First-principles data

At the r²SCAN level, L1₂ Al3Sc Σ11 (113)[1-10] symmetric tilt grain boundary with Cu replacing Al (0.9 solute atoms per nm²) (remark: not checked against measurements; the solute's site lies off the boundary plane) shows an energy of segregation from the same kind of site in bulk Al3Sc to the most stable site (negative if bound) of 0.11 eV.